With DFT (r2SCAN), we obtain for SnO2 (P42/mnm) with Mo on 6.25% of the Sn sites (1.7×10²¹ cm⁻³) (periodic array of neutral dopants, at the undoped r2SCAN lattice, site symmetry mmm) (remark: not checked against measurements) an average bond length around Mo of 2.035 Å, a shortest nearest-neighbour bond length at the molybdenum atom of 2.008 Å, a d_max(Mo–NN) of 2.048 Å, a Mo offset from the regular lattice position of 0.00 Å, a net magnetisation per impurity atom of 1.98 μB and an avg. NN bond length of the replaced host atom (undoped) of 2.064 Å.